{"formula": "hydroxylated α-Al2O3(0001), with 15.3 bridging OH per nm²", "case": "Al atom (in C2H6Al; bonded to 2 C, and to 2 O of the surface) of the adsorbed product of the step O-H* + AlMe3 → O-AlMe2* + CH4, coverage 0.73 per nm²", "xc": "PBEsol ΔSCF on r²SCAN+rVV10 geometries", "remark": "its lab check passed, but had no case like this; the product may have lower forms", "core-level Al 2p3/2 binding-energy shift (relative to the substrate's own line) [eV]": -0.11}
{"formula": "bare AlN(10-10)", "case": "surface Al atom (bonded to 3 N, and to C of the adsorbate; 0.1 Å above the adsorbate-free surface's top heavy atom) beside reacted AlMe2(OiPr) (split into C4H10AlO (on Al and N) and CH3 (on Al)), coverage 0.59 per nm²", "xc": "r²SCAN ΔSCF on r²SCAN+rVV10 geometries", "remark": "its lab check passed, but had no case like this; other products may be lower", "core-level Al 2p3/2 binding-energy shift (relative to the substrate's own line) [eV]": -0.07, "initial-state part of the Al 2p3/2 shift (relative to the substrate's own line) [eV]": -0.22, "final-state (screening) part of the Al 2p3/2 shift (relative to the substrate's own line) [eV]": 0.15}